Computed values

low-cristobalite SiO₂(101) carrying 4.9 single silanol (≡Si–OH) sites per nm², etch step (*O)SiF3 + HCOOH(g) → *OH + SiF3(OCHO)(g) (HCOOH breaking the last Si-O back bond; once the site has reacted with 2 HF), cell area 1.63 nm²
functional: HSE06-D3(BJ)//r2SCAN+rVV10 with a CCSD(T) cluster correction
remark: not checked against measurements
adsorption energy before reaction (negative if bound): -0.71 eV
reaction energy (from the separated reactants to the separated products): 0.59 eV
reaction energy (from the separated reactants to the adsorbed products, before desorption): -0.08 eV
desorption energy of the gaseous product: 0.67 eV

Si(100)-(2×1), with one H on each dimer atom, etch step (*Si)2(*SiH)SiBr + Br2(g) → (*Si)2SiBr2 + *SiHBr (Br2 breaking the Si-Si dimer bond), 1.18 nm² cell
functional: r2SCAN+rVV10
remark: not checked against measurements
adsorption energy before reaction (negative if bound): -0.37 eV

β-Si3N4(0001) with 6.0 NH2 and 6.0 NH per nm², reaction N-AlMe(OiPr)* + N2H4 → N-Al(OiPr)(NHNH2)* + CH4 (co-reactant's ligand exchange; following N-H* + AlMe2(OiPr) → N-AlMe(OiPr)* + CH4; the grafted Al is bonded to one N and two NH2 of the surface), 1.50 nm² cell
functional: rev-vdW-DF2//r2SCAN+rVV10
remark: not checked against measurements
adsorption energy before reaction (negative if bound): -0.50 eV
reaction energy (from the separated reactants to the separated products): -1.06 eV
reaction energy (from the separated reactants to the adsorbed products, before desorption): -1.21 eV
desorption energy of the gaseous product: 0.15 eV

clean Ge(111) 2×2 surface with Ge adatoms, reaction SiH3CH3(g) → SiH3* + CH3* (dissociative adsorption; SiH3 goes to the Ge rest atom and CH3 to the Ge adatom) at an adatom and the nearest rest atom (bare Ge and bare Ge), 1.66 nm² supercell
functional: RPBE//r2SCAN+rVV10
remark: not checked against measurements
adsorption energy before reaction (negative if bound): 0.19 eV
reaction energy (from the separated reactants to the product): -0.16 eV